SiGe (F-43m) with V on 6.25% of the Ge sites (1.5×10²¹ cm⁻³) (ordered alloy, periodic array of neutral dopants, at the undoped r2SCAN lattice, no spin-orbit coupling) was studied in DFT (r2SCAN) (remark: not checked against measurements), where its centroid of the majority-spin V d resonance in the valence band relative to E_VBM equals -0.57 eV, its bottom of the majority-spin V d level in the valence band (above the valence band edge) equals -1.66 eV, its upper edge of the majority-spin V d band in the valence band, relative to the VBM equals -0.12 eV, its filling of the majority-spin V d level in the valence band equals 97 % and its share on V of the majority-spin V d level in the valence band equals 55 %.

Sn migration by the vacancy mechanism in TiB2 in P6/mmm (on Ti's site, paired with a vacancy of Ti) was studied in PBEsol on r2SCAN geometries (remark: not checked against measurements; an upper bound; activation energies built on it missed their lab check), where its barrier to migration parallel to the (001) plane equals 5.90 eV, its upper bound on the 3D migration barrier equals 9.02 eV and its peak energy of the highest impurity–vacancy exchange step, measured from the most strongly bound impurity–vacancy pair equals 1.24 eV.

Within RPBE//r2SCAN+rVV10, the etch step (*N)2(*NH)SiCl + HF(g) + HF(g) → (*N)2SiClF + *NH2 + HF(g) (HF breaking the Si-N back bond (to *NH), with a second HF as the proton's relay) on β-Si3N4(0001) with 6.0 Cl and 6.0 NH per nm² (1.50 nm² cell) (remark: not checked against measurements) is found to have a pre-reaction coadsorption energy of the two molecules (negative values indicate binding) of -0.11 eV.

Within DFT (r2SCAN), N1 Nb1 in No. 225 (under [100] uniaxial compressive stress) (remark: in r2SCAN the structure is unstable, or nearly so, even before it's strained) is found to have a [010] lateral strain at a longitudinal compressive strain of 23% of 11.4 %, a [010] lateral strain at a longitudinal compressive strain of 23.5% of 12.2 %, a [010] lateral strain at a longitudinal compressive strain of 24% of 13.5 %, a [010] lateral strain at a longitudinal compressive strain of 24.9% of 15.6 %, a [010] lateral strain at a longitudinal compressive strain of 26% of 18.0 % and a [010] lateral strain at a longitudinal compressive strain of 26.5% of 20.1 %.

Within DFT (r2SCAN), an O atom (bonded to 2 Ga and 2 Zn; 3.16 Å from the defect) at interstitial H (charge -1; as a hydroxyl; nearest metals Ga at 2.5 Å, Zn at 2.6 Å, Zn at 2.7 Å, Ga at 2.7 Å and Ga at 3.6 Å) in gallium zinc oxide (amorphous, 1 Ga per 1 Zn) (remark: not checked against measurements; a learned potential made the glass; metals trap two of the electrons; includes a lasting rearrangement of the glass; without the cell's charged background, about 0.2 eV higher per unit of positive charge; with the core hole its sign may differ) is found to have an initial-state O 1s binding energy relative to the average for oxygen in the defect-free film of 0.47 eV and an initial-state O 1s core-level binding energy shift relative to the same atom in the defect-free structure of -0.24 eV.

Within r2SCAN molecular dynamics, the recoil ejection of Si from the surface of α-cristobalite SiO2(101) with 4.9 F per nm², then modified (O replaced by 2 F: 0.6 per nm²) (kick along the outward normal to the Si atom and not to its ligands, which has 2 Si-O and 2 Si-F bonds to the surface or its ligands and lies 1.00 Å below the highest atom, 1.63 nm² cell at 0 K, one trajectory after a recoil of 20.26 eV, the departing fragment being the kicked atoms with any ligands that hung on them, less any that have broken away) is found to have a magnetization inside the outgoing fragment's atomic spheres at 11.41 fs of 0.28 Bohr magnetons, a magnetization inside the outgoing fragment's atomic spheres at 25.78 fs of 0.30 Bohr magnetons, a magnetization inside the outgoing fragment's atomic spheres at 42.79 fs of 0.33 Bohr magnetons, a magnetization inside the outgoing fragment's atomic spheres at 61.05 fs of 0.34 Bohr magnetons and a magnetization inside the outgoing fragment's atomic spheres at 80.34 fs of 0.00 Bohr magnetons.

A C atom (bonded to H and 2 C; one of 7 alike) of intact adsorbed MgCp2 on hydroxylated α-Al2O3(0001), with 15.3 bridging OH per nm² (coverage 0.73 per nm²) was studied in r2SCAN ΔSCF on r2SCAN+rVV10 geometries (remark: not checked against measurements; partly dissociated, with a bond stretched by over 18%), where its C 1s BE shift from Cp2Mg vapor (reference atom: C bonded to H, 2 C and Mg) equals -3.04 eV, its ΔEi of the C 1s level w.r.t. C bonded to H, 2 C and Mg in gaseous MgCp2 equals -2.09 eV and its ΔEFS(C 1s) relative to C bonded to H, 2 C and Mg in gaseous Mg(C5H5)2 equals -0.95 eV.

O-site C complexed with Zr-site Ga in monoclinic ZrO2 (minimum-energy configuration at every charge state) was studied in DD-r2SCAN (remark: not checked against measurements), where its relaxation volume in charge state +1 with the Fermi level at the valence band maximum equals -0.6 Å³, its ΔV_rel (q = +1, EF = EC) equals -0.3 Å³, its formation energy shift per percent of tensile biaxial (001) strain, q = +1, at EF = EV equals -150 meV/% and its linear coefficient of E_f(ε) for uniaxial stress in the [100] direction, ε > 0 in tension, charge state +1, εF at the VBM equals -87 meV/%.

A substitutional Ga impurity complexed with Fe at an interstitial site in diamond cubic Si in No. 227 (net magnetization 4 μB (q = +1), 3 μB (q = 0)) was studied in HISS (remark: this method missed its lab check), where its (1+/0) level relative to the valence band maximum equals 0.35 eV and its (1+/0) level's depth below the conduction band minimum equals 1.08 eV.

Within DFT (r2SCAN), an O atom (bonded to 2 In and 2 Zn; 3.04 Å from the defect) at interstitial H (charge +1; as a hydroxyl; nearest metals Zn at 2.4 Å, Zn at 2.5 Å, Zn at 2.6 Å, In at 2.7 Å and Zn at 3.0 Å) in indium zinc oxide (amorphous, 1 In per 2 Zn) (remark: not checked against measurements; a learned potential made the glass; without the cell's charged background, about 0.2 eV higher per unit of positive charge; with the core hole its sign may differ) is found to have an initial-state O 1s binding energy relative to the average for oxygen in the defect-free film of 0.12 eV and an initial-state O 1s core-level binding energy shift relative to the same atom in the defect-free structure of 0.02 eV.

In on Hf's site next to a vacancy of O in monoclinic HfO2 in P21/c (in its lowest form at each charge) was studied in hybrid DFT (HSE06) (remark: not checked against measurements), where its relaxation volume in charge state +1 with the Fermi level at the valence band maximum equals 1.7 Å³, its ΔV_rel (q = +1, EF = EC) equals 1.8 Å³, its formation energy shift per percent of tensile biaxial (001) strain, q = +1, at EF = EV equals 2 meV/% and its linear coefficient of E_f(ε) for uniaxial stress in the [100] direction, ε > 0 in tension, charge state +1, εF at the VBM equals 9 meV/%.

the wet-etch step in which aqueous F⁻ breaks the Si-H bond on silicon (modeled as the cluster Si(SiH3)3-H) (no extra explicit waters, [etchant] = 1 mol/L, by an associative mechanism) was studied in DLPNO-CCSD(T)/CBS//B3LYP-D4 plus ωB97M-V/SMD solvation (remark: this method missed its lab check; rough, as its top isn't a saddle; with so few waters the barrier may be far off), where its effective activation Gibbs energy at 25 °C (maximum rise above the lowest preceding minimum, reactants included) equals 92.5 kJ mol⁻¹ and its lg(k/s⁻¹) per bond from Eyring theory at 25 °C and c(etchant) = 1 mol/L equals -3.4.

Si-site Cr in sinoite (Si2N2O) (charge +1, spin 1/2, about C1 symmetry, nucleus: Si with 1 O at 1.61 Å and 3 N at 1.71 to 1.75 Å, 3.12 Å from the atom with the most spin) was studied in r2SCAN on HSE06 geometries, where its Voronoi atomic spin population ρ equals 0.008 electrons.

Within DD-PBE0 on HSE06 geometries, Ga-site Pt in zinc-blende GaAs in No. 216 (defect charge 0, electron spin 3/2, local symmetry close to Td) (remark: the ground state is unsure) is found to have a total net spin on arsenic atoms of 1.60 electrons, a total net spin on gallium atoms of 0.50 electrons and a total net spin on platinum atoms of 0.90 electrons.

Si-site Ti complexed with H at an interstitial site in 4H-SiC in No. 186 (minimum-energy configuration at every charge state) was studied in DD-r2SCAN (remark: not checked against measurements), where its relaxation volume in charge state +1 with the Fermi level at the valence band maximum equals 9.4 Å³, its ΔV_rel (q = +1, EF = EC) equals 9.9 Å³, its formation energy shift per percent of tensile biaxial (001) strain, q = +1, at EF = EV equals -342 meV/%, its lowest slope of formation energy vs. tensile strain among defect orientations, uniaxial stress along [100], charge +1, Fermi level at the valence band maximum equals -139 meV/% and its maximum strain derivative of the defect formation energy over orientations, uniaxial tension along [100], charge state +1, Fermi level at the VBM equals -135 meV/%.

Ga-site Ti complexed with interstitial O in monoclinic Ga2O3 (charge +1, on the Ga site with 6 O at 1.94 to 2.07 Å and the O site with 3 Ga at 1.84 to 1.94 Å, atom: Ti with 7 O at 1.90 to 2.14 Å, part of the defect) was studied in DFT (r2SCAN), where its QTAIM atomic charge of Ti in the ground state equals 2.32 e.

an O vacancy–H complex in the interface region of Al2O3 on 4H-SiC(0001) (d = 0.8 Å into a-Al2O3 from interface 1, 4H-SiC(0001) Si face / a-Al2O3) was studied in HISS (remark: one site in one model; a metastable level in HSE06; the passivant doesn't stay bonded at the defect; the same calculation in HSE06 missed its lab check), where its Et − Ev (+3/+2), 4H-SiC equals 1.19 eV.

Within r2SCAN+rVV10 with PBEsol's Born charges and ε∞, Pb-alloyed BaTiO3 perovskite with 6 Pb on the Ba sublattice per 8 formula units (one quasi-random atomic arrangement, lattice vectors frozen at their stress-free values, symmetry P4mm, pseudo-cubic axes a, b, c from shortest to longest, one domain at 0 K) (remark: this method missed its lab check; the cell is polar, so this may be a frozen ferroelectric's response) is found to have a mean static relative permittivity of 98.9, a static dielectric constant ε0 in the a direction of 135, a static dielectric constant along b of 135 and a static k value in the c direction of 26.4.

C_i diffusion in Ta in No. 136 (fast-diffusion direction, almost isotropic) was studied in RPBE + harmonic transition-state theory on rescaled r2SCAN geometries and vibrations (remark: the same calculation in r2SCAN missed its lab check on diffusivities), where its log10 of the diffusion coefficient in m²/s at 100 °C equals -18.7, its log10 of the diffusion coefficient in m²/s at 400 °C equals -12.9, its log10 of the diffusion coefficient in m²/s at 800 °C equals -10.3, its effective activation energy of diffusivity, −kB d(ln D)/d(1/T), at 400 °C equals 0.95 eV and its log₁₀[D₀/(m² s⁻¹)] at 400 °C equals -5.8.

Within rev-vdW-DF2, the elementary step CH3N(CH2)CH3* → CH3N(CH)CH3* + H* at the Al/Ru-terminated (110) surface of RuAl (remark: this method missed its lab check) is found to have a reaction barrier measured from the adsorbed reactant of 0.22 eV.

A substitutional Bi impurity complexed with a substitutional C impurity in diamond-cubic Ge (at the measured lattice, charge 0, spin 1/2, about C3v symmetry, nucleus: C with 3 Ge at 2.03 to 2.04 Å and 1 Bi at 2.56 Å, part of the defect and with the most spin) was studied in r2SCAN on HSE06 geometries (remark: in a test radical the isotropic part was over 25% off the all-electron value), where its ¹³C Fermi contact term a equals 201 MHz and its b(¹³C) (where A∥ = a + 2b) equals 31.2 MHz.

N-site O complexed with a vacant Ga site in wurtzite GaN (net magnetization 1 μB (q = -1), 0 μB (q = -2)) was studied in hybrid DFT (HSE06) (remark: such values missed their lab check), where its luminescence band width at 0 K for capture of an electron by the defect with charge -1 equals 0.43 eV and its FWHM at 0 K of the luminescence from hole capture by a centre of charge -2 equals 0.35 eV.

Within RPBE on r2SCAN geometries, V impurity in Re in No. 194 (remark: the same calculation in r2SCAN missed its lab check on differences between solutes) is found to have an equilibrium Ea for diffusion via vacancies, from the ground-state site of 4.45 eV.

the HCHO* → CH2* + O* step on an Ir(111) slab with 2.5 Me-amd per nm² already adsorbed (1.61 nm² cell, Me-amd: N,N'-dimethylacetamidinate) was studied in rev-vdW-DF2, where its carbon-oxygen distance in the activated complex (bond being broken) equals 2.19 Å, its ν‡ (magnitude of the imaginary frequency, fixed slab) equals 335 cm-1, its net QTAIM charge on the adsorbate in the transition state equals -0.80 e and its ΔZPE‡ (forward) equals -0.07 eV.